Calculated properties

Calculations on the etch step (*O)3SiF + MeOH(g) → (*O)2SiF(OCH3) + *OH (MeOH breaking the Si-O back bond) on OH-functionalized amorphous SiO2 at 4.1 OH/nm² (at the silicon atom that originally has one 1.58 Å Si-F bond and 1.60, 1.61 and 1.63 Å Si-O bonds, losing the 1.63 Å bond, 1.45 nm² per cell) with transition-state theory on rev-vdW-DF2//r²SCAN+rVV10 (remark: r2SCAN+rVV10 missed its lab check on barriers; one patch of a glass that a learned potential made; one site of one small amorphous model; the reference surface relaxed to a lower form; the surface is metastable, as it has a lower form) yield a log10 of the forward rate per vacant site (s⁻¹) from the gas at a reactant partial pressure of 1 Torr and 25 °C of -10.3, a log10 of the forward rate per vacant site (s⁻¹) from the gas at a reactant partial pressure of 1 Torr and 250 °C of -5.4, a log10 of the forward rate per vacant site (s⁻¹) from the gas at a reactant partial pressure of 1 Torr and 600 °C of -2.6, a log10 of the rate constant in s⁻¹ for reaction from the adsorbed state at 25 °C of -8.8, a log10 of the rate constant in s⁻¹ for reaction from the adsorbed state at 250 °C of 0.3 and a log10 of the rate constant in s⁻¹ for reaction from the adsorbed state at 600 °C of 5.1. Calculations on the etch step (*Si)2(*SiH)Si(NH2) + H2O(g) → (*Si)2(*SiH)Si(OH) + NH3(g) (H2O replacing NH2) on Si(100)-2×1 with each dimer capped by one NH2 and one H and all NH2 aligned along one side of the row (cell area 1.18 nm²) with transition-state theory on RPBE//r²SCAN+rVV10 (remark: r2SCAN+rVV10 missed its lab check on barriers) yield a log10 of the forward rate per vacant site (s⁻¹) from the gas at a reactant partial pressure of 1 Torr and 25 °C of -14.2, a log10 of the forward rate per vacant site (s⁻¹) from the gas at a reactant partial pressure of 1 Torr and 250 °C of -7.6, a log10 of the forward rate per vacant site (s⁻¹) from the gas at a reactant partial pressure of 1 Torr and 600 °C of -4.0 and a log10 of the rate constant in s⁻¹ for reaction from the adsorbed state at 25 °C of -6.4. Calculations on the reaction AsH3(g) → AsH2* + H* (dissociative adsorption; AsH2 goes to the Si atom and H to the Ge atom) at two bonded surface atoms (bare Si and bare Ge) on otherwise hydrogen-covered silicon (110) surface (1.25 nm² supercell) with transition-state theory on rev-vdW-DF2//r²SCAN+rVV10 (remark: r2SCAN+rVV10 missed its lab check on barriers) yield a log10 of the rate in s⁻¹ per unoccupied site for gas-phase reactant at 1 Torr crossing the barrier at 400 °C of 2.8, a log10 of the rate in s⁻¹ per unoccupied site for gas-phase reactant at 1 Torr crossing the barrier at 600 °C of 2.7, a log10 of the rate in s⁻¹ per unoccupied site for gas-phase reactant at 1 Torr crossing the barrier at 800 °C of 2.7, a log10 of the rate in s⁻¹ per unoccupied site for gas-phase reactant at 1 Torr crossing the barrier at 1000 °C of 2.8, a log10 of the rate constant in s⁻¹ from the adsorbed state at 400 °C of 9.1 and a log10 of the rate constant in s⁻¹ from the adsorbed state at 600 °C of 9.9.